{"compound": "Ba₂Co₃F₁₀ (barium cobalt fluoride)", "space_group": "C2/m", "method": "r²SCAN+U", "stiffness coefficient c46 [GPa]": 1.6}
{"compound": "In6SnBi", "space_group": "P4/mmm", "method": "DFT-r2SCAN", "ρλ along the worst axis [×10⁻¹⁶ Ω m²]": 10.1}
{"compound": "K₂Au₂ThTe₄ (potassium gold thorium telluride)", "space_group": "C2/m", "method": "r²SCAN + SOC", "VB spin splitting [meV]": 0.00, "k-linear spin-splitting coefficient of the valence band [eV Å]": 0.00, "spin-splitting energy ΔE (CB) [meV]": 0.00, "conduction band spin splitting parameter αc [eV Å]": 0.00}
{"compound": "TiIr", "space_group": "Pm-3m", "method": "DFT-r2SCAN", "N_3d(EF) of Ti in states/(eV·Ti atom)": 1.26, "N_5d(EF) of Ir in states/(eV·Ir atom)": 0.50}